DFT results

Compound  System  Functional  Remark  Solute binding energy relative to a substitutional site in bulk WSi₂, negative if bound [eV]
Co substituting for W at the coincidence interface of tetragonal WSi₂(110) with Ti-terminated TiN(111)  on the highest-compression W site, 1 solute per 0.71 nm², 4:9 surface-cell ratio, 0.2° in-plane rotation, TiN under 1.2% and 0.4% strain  r2SCAN  not checked against measurements; an idealized interface, with no sites tried inside the TiN  -0.14